DFT results

crystal & symmetry & case & theory & remark & result \\
\hline
Hf3Rh2PdGaAl2 & Amm2 & - & r2SCAN+D3(BJ)-ATM+SOC & - & DOS within ~0.2 eV of EF 0.421 states/eV per atom \\
(110) CaMgY2 surface & P4/mmm & 10.6 Å thin film & HSE & - & DOS within ~0.2 eV of EF 0.839 states/eV per atom \\
(10-10) Sc2Co3Ga surface & P63/mmc & 12.9 Å thin film & HSE & - & DOS within ~0.2 eV of EF 0.383 states/eV per atom; spin polarization near the Fermi level -29.22 %; largest on-site spin moment 1.986 μB \\
(100) LaFeCN surface & P4/nmm & 9.0 Å thin film & BLYP & - & DOS within ~0.2 eV of EF 0.477 states/eV per atom \\
(110) rutile VO2 surface & - & 12.8 Å thin film & GGA-PBEsol & - & DOS within ~0.2 eV of EF 0.371 states/eV per atom; spin polarization near the Fermi level 86.76 %; largest on-site spin moment 1.006 μB \\
(001) BaY3Ru surface & Pmma & 6.6 Å thin film & GGA-PBEsol & - & DOS within ~0.2 eV of EF 1.429 states/eV per atom \\
(100) YCuSb2 surface & P4/nmm & 10.6 Å thin film & r2SCAN+rVV10 & - & DOS within ~0.2 eV of EF 0.350 states/eV per atom \\
(10-11) RuCu2Al6 surface & P-3m1 & 9.9 Å thin film & vdW-DF3-opt2 & - & DOS within ~0.2 eV of EF 0.498 states/eV per atom \\
(100) TiCu4 surface & I4/m & 11.6 Å thin film & HSE & - & DOS within ~0.2 eV of EF 0.354 states/eV per atom \\
(11-20) ZrAuGa surface & P63mc & 4.4 Å thin film & GGA-PBEsol & doubtful & DOS within ~0.2 eV of EF 0.886 states/eV per atom \\
SrPdIn & Pnma & (001) surface, 8.5 Å film & vdW-DF3-opt2 & - & DOS within ~0.2 eV of EF 0.653 states/eV per atom \\
SnSbTe3 & P21/m & atomically thin sheet, 1L & GGA-PBEsol & - & DOS within ~0.2 eV of EF 0.480 states/eV per atom \\
(110) CaMg4La5 surface & P4/mmm & 8.3 Å thin film & GGA-PBEsol & doubtful & DOS within ~0.2 eV of EF 1.249 states/eV per atom \\
Y3Ge2Si2 & C2/m & - & HSEsol & - & DOS within ~0.2 eV of EF 0.367 states/eV per atom \\
NbAuAl & P63/mmc & - & HSE & - & DOS within ~0.2 eV of EF 0.398 states/eV per atom \\
(110) WMoPt4 surface & P4/mmm & 5.8 Å thin film & GGA-PBEsol & - & DOS within ~0.2 eV of EF 0.976 states/eV per atom \\